Formula & Symmetry & System & Method & Remark & Result \\
\hline
Ru(EtCp)2 adsorbed on hydroxylated β-Ga2O3(010), with 5.8 terminal OH and 5.8 bridging OH per nm² & - & associative (non-dissociative) adsorption at 0.73 nm⁻² & r2SCAN+rVV10 & - & deformation energy of the surface 0.09 eV; deformation energy of the adsorbate 0.02 eV; interaction energy of the deformed adsorbate and surface -1.18 eV; nonlocal dispersion term of the adsorption energy -0.68 eV \\
amorphous Ga-Zn-O with Ga:Zn = 5:1 & - & hydroxyl's O at interstitial H (charge +1) & HSE06 ΔSCF on r2SCAN geometries & a learned potential made the glass; some sites include a lasting rearrangement of the glass & scatter (1σ) of the core-level O 1s binding-energy shift (over 33 sites) 0.44 eV \\
a Si dangling bond (backed by three Si) with added S near the interface of SiO2 on Si0.75Ge0.25(001) strained to Si & - & 0.8 Å into the Si0.75Ge0.25 from interface 2 & HISS & one site in one model; a lower structure may be missing; the passivant also bonds to other atoms; the defect moves or rebonds away from this site; its depth differs with its charge; the same calculation in HSE06 missed its lab check & transition level above valence band of Si0.75Ge0.25 (+1/-1) 0.99 eV \\
InP & F-43m & (111) surface, 20.5 Å slab, relaxed in the 1×1 cell, cut between atomic planes 2.56 Å apart, with In outermost on one side and P on the other, on the side cut with In outermost, for the P atom 0.82 Å below the outermost atom & r2SCAN & may depend on the slab's thickness & outward displacement from the bulk site 0.04 Å; lateral displacement from the bulk site 0.00 Å; Bader charge -0.92 e; shortest P-In distance 2.547 Å; atomic magnetic moment 0.04 μB \\
reaction 27 Mo2N(s) + Mo((CH3)3CN)2(N(CH3)2)2(g) → 12 Mo2C(s) + 31 MoN(s) + 15 H2(g) & - & - & r2SCAN+rVV10//rev-vdW-DF2 & this method missed its lab check, putting depositions too far uphill & electronic reaction energy -5.77 eV; reaction free energy with each gas at 1 bar (200 °C) -15.10 eV; reaction free energy with each gas at 1 bar (300 °C) -16.34 eV; reaction free energy with each gas at 1 bar (400 °C) -17.57 eV \\
Al$_{0.67}$Sc$_{0.33}$N, layered hexagonal, buckling suppressed by constraint, cation-site dopants Zn (8.33%) and Ti (8.33%) & - & zero external stress, random alloy modelled by one Al$_{24}$Sc$_{16}$Ti$_4$Zn$_4$N$_{48}$ SQS & r2SCAN+rVV10 & not checked against measurements & lattice constant a 3.454 Å; lattice constant c 4.330 Å \\
CuAl2 & I4/mcm & C16 structure, in tension along [001], other stresses relaxed & PBEsol & the structure may change to another form before the highest stress & true tensile stress (at 6.9% tensile strain) 6.47 GPa; true tensile stress (at 7.5% tensile strain) 6.50 GPa; true tensile stress (at 8.8% tensile strain) 6.66 GPa; true tensile stress (at 10% tensile strain) 7.56 GPa; true tensile stress (at 11.2% tensile strain) 8.38 GPa; true tensile stress (at 11.9% tensile strain) 8.26 GPa \\
ordered In$_{0.5}$Al$_{0.5}$P & P-4m2 & Al-site Mn (MnAl) & r2SCAN with HSE06 band edges & such peaks were too low in GaN; this method missed its lab check on levels & emission peak if radiative (electron capture at charge 0) 1.39 eV \\
α-cristobalite SiO$_2$(101) surface with 4.9 single silanol groups/nm² & - & reaction O-SiH2(SiH3)* + NH3 → O-SiH2(NH2)* + SiH4 (co-reactant's ligand exchange; following O-H* + Si3H8 → O-SiH2(SiH3)* + SiH4; the grafted Si is bonded to one O of the surface), cell area 1.63 nm² & HSE06-D3(BJ)//r2SCAN+rVV10 with a CCSD(T) cluster correction & r2SCAN+rVV10 missed its lab check on barriers; a higher saddle may lie on the way & activation barrier (from the adsorbed state) 1.75 eV; transition-state energy (relative to the separated reactants) 1.00 eV; reverse barrier (from the adsorbed products) 1.93 eV \\
amorphous Ga-Zn oxide (Ga:Zn = 1:1) & - & Ga atom (neighbours O at 1.81, 1.83 and 1.94 Å; H at 1.61 Å; nearest metal Ga at 3.05 Å; 1.61 Å from the defect) at an O vacancy holding two H (charge 0; as two H on metals; the missing O was bonded to 1 Ga and 2 Zn; nearest metals Ga at 1.8 Å, Zn at 2.0 Å, Zn at 2.1 Å, Zn at 2.8 Å and Zn at 3.7 Å) & r2SCAN & such values missed their lab check; a learned potential made the glass & quadrupole coupling C_Q of ⁷¹Ga 17.4 MHz; field-gradient asymmetry η 0.20 \\
rutile stannic oxide & - & N–Sb complex (NO–SbSn), charge +1, spin 1/2, about Cs symmetry, nucleus: O with 1 Sb at 2.00 Å and 2 Sn at 2.12 Å, 2.85 Å from the atom with the most spin, mean of 2 alike & r2SCAN on HSE06 geometries & in a test radical the isotropic part was over 25% off the all-electron value & isotropic ¹⁷O hyperfine coupling a -3.69 MHz; axial ¹⁷O hyperfine coupling b (A∥ = a + 2b) -3.93 MHz \\
the aqueous cleavage of the P-O bond of PH(O)(OCH2CH3)-OCH2CH3 by acid hydrolysis with H3O⁺ & - & 3 further explicit waters, etchant at 1 mol/L, associative path & r2SCAN-D4/SMD//B3LYP-D4 & this method missed its lab check; probably too high, as the hydronium must stay beside the bond & log10 of the Eyring rate per bond in s⁻¹ (25 °C, 1 mol/L of etchant) -7.7 \\
amorphous mixed oxide of indium, gallium and zinc in the atomic proportions 5:1:6 & - & In atom (with a share of the trapped electrons; neighbours O at 2.12, 2.24, 2.33 and 2.45 Å; nearest metal In at 2.99 Å; 2.13 Å from the defect) at an O vacancy holding one H (charge -1; as H on metal; the missing O was bonded to 4 In; nearest metals In at 1.5 Å, In at 2.1 Å, In at 2.2 Å, In at 2.5 Å and Zn at 3.7 Å) & r2SCAN ΔSCF & not checked against measurements; a learned potential made the glass; it may ionize in a larger cell; metals trap two of the electrons, and in HSE06 such forms are almost never as stable as charge +1; without the cell's charged background, about 0.2 eV higher per unit of positive charge & core-level In 3d binding-energy shift (relative to its element's mean in the defect-free film) -0.54 eV \\
clean Cu(111) surface & - & O atom (in NO2; bonded to N, and to Cu of the surface; one of 2 alike) of reacted HNO3 (split into NO2 (on Cu) and OH (on Cu)), coverage 1.14 × 10¹⁴ cm⁻² & r2SCAN ΔSCF on r2SCAN+rVV10 geometries & not checked against measurements; other products may be lower & core-level O 1s binding-energy shift (relative to O bonded to N in gaseous HNO3, after adding the adsorbate-free surface's work function) -4.15 eV; initial-state part of the O 1s shift (relative to O bonded to N in gaseous HNO3, after adding the adsorbate-free surface's work function) -0.15 eV; final-state (screening) part of the O 1s shift (relative to O bonded to N in gaseous HNO3, after adding the adsorbate-free surface's work function) -4.00 eV \\
bare GaAs(110) & - & O atom (bonded to H and O, and to Ga of the surface) of intact adsorbed H2O2, coverage 0.74 per nm² & PBEsol ΔSCF on r2SCAN+rVV10 geometries & its lab check passed, but had no case like this; at best metastable, as a reacted form is lower; less sure, as electrons probably drifted into a level that the hole pulls down & core-level O 1s binding energy (from the vacuum level of the adsorbate-free surface, calibrated to one measured line) 538.67 eV \\
monoclinic ZrO2 & P21/c & Co on Zr's site, charge +1, spin 2, about C1 symmetry, nucleus: O with 1 Co at 2.19 Å and 2 Zr at 2.25 to 2.28 Å, 2.19 Å from the atom with the most spin & r2SCAN on HSE06 geometries & a lower, rearranged state exists; the ground state is unsure; in a test radical the isotropic part was over 25% off the all-electron value & isotropic ¹⁷O hyperfine coupling a -37.1 MHz; axial ¹⁷O hyperfine coupling b (A∥ = a + 2b) -28.7 MHz \\
ordered Hf$_{0.5}$Zr$_{0.5}$O$_2$ & Pc & Al–La complex (AlHf–LaHf), polar orthorhombic phase, Hf and Zr in alternate (001) planes, charge -1, spin 1/2, about C1 symmetry, nucleus: O with 1 Al at 1.88 Å, 1 Zr at 2.28 Å and 1 La at 2.60 Å, with the most spin & DD-PBE0 on HSE06 geometries & this charge is never the stable one & isotropic ¹⁷O hyperfine coupling a -54.0 MHz; axial ¹⁷O hyperfine coupling b (A∥ = a + 2b) -94.6 MHz; quadrupole coupling eQVzz/h of ¹⁷O -9.61 MHz; net spin on the atom (in its Voronoi cell) 0.607 electrons \\
H/NbSi$_2$(10-12) (adatom, Si-terminated surface, preadsorbed O at 11.7 nm⁻²) & - & supercell area of 1.53 nm² & rev-vdW-DF2 & this method missed its lab check on clean surfaces; the surface itself rearranges; the layer has a lower arrangement that the search missed; may include a further rebuilding of the surface & formation energy (against H2(g)) -0.22 eV; change in adsorption energy from the clean surface (positive if weaker) 0.23 eV \\
beta-Si3N4 & P63/m & Ge on Si's site next to Hf on Si's site, net spin 1 μB at charge -1 and 0 μB at charge -2, in a metastable form at charge -2 & r2SCAN & one charge is never the lowest (negative U); such barriers missed their lab check, and real ones can be far lower & classical capture barrier from the configuration-coordinate curves (electron capture at charge -1) 0.11 eV; Marcus capture barrier (electron capture at charge -1) 0.12 eV; Marcus capture barrier (hole capture at charge -2) 1.85 eV \\
monoclinic (P21/c) ZrO2 with Sn on 6.25% of the cation sites & - & clamped to the polar phase's (111) plane at -2% biaxial strain, in its own lowest orientation, one quasi-random Zr30Sn2O64 cell & r2SCAN+rVV10 & not checked against measurements; the monoclinic phase is strongly distorted & calculated band gap (counting any defect levels) 4.48 eV \\
aluminum nitride & - & Al-site Na (NaAl), charge +2, spin 1, about C3v symmetry, nucleus: Al with 4 N at 1.87 to 1.91 Å, 3.25 Å from the atom with the most spin, mean of 3 alike & HSE06 & the ground state is unsure; may be spin-contaminated; the isotropic part lacks core polarization & isotropic ²⁷Al hyperfine coupling a 13.9 MHz; axial ²⁷Al hyperfine coupling b (A∥ = a + 2b) 0.62 MHz \\
diffusion of hydrogen along the Σ3 (111)[1-10] symmetrical tilt grain boundary in face-centered cubic aluminum & - & - & RPBE & the same calculation in r2SCAN missed its lab check & segregation energy from its most stable site in bulk Al (negative if bound) -0.04 eV \\
tantalum hemicarbide & P-3m1 & Ta-site Re (ReTa) & optB86b-vdW on r2SCAN geometries & not checked against measurements & solution energy (against bulk Re and bulk Ta) 1.17 eV \\
amorphous mixed oxide of indium, gallium and zinc in the atomic proportions 4:1:1 & - & O atom (neighbours Ga at 1.93 Å (which has 4 O), Ga at 2.08 Å (4 O), In at 2.13 Å (6 O), In at 2.21 Å (6 O); 2.58 Å from the defect) at interstitial H (charge -1; as H on metal; nearest metals Ga at 1.6 Å, In at 2.8 Å, In at 3.1 Å, In at 3.3 Å and Ga at 3.3 Å) & HSE06 on r2SCAN geometries & such values missed their lab check; a learned potential made the glass; usually not the lowest form at this charge & quadrupole coupling C_Q of ¹⁷O 1.91 MHz; field-gradient asymmetry η 0.13 \\